Calculated properties

trigonal lithium lanthanum arsenide (Li3LaAs2) (P-3m1) / r2SCAN+rVV10 / net magnetization: 0.00 Bohr magnetons per atom
rhombohedral sodium plutonium oxide (Na5Pu3O12) (R-3) / DFT (r2SCAN) / net magnetization: 0.25 Bohr magnetons per atom
monoclinic BaHfSiO5 (C2/c) / DFT (r2SCAN) / net magnetization: 0.00 Bohr magnetons per atom
cubic iridium disulfide (IrS2) (Fd-3m) / DFT (r2SCAN) / net magnetization: 0.00 Bohr magnetons per atom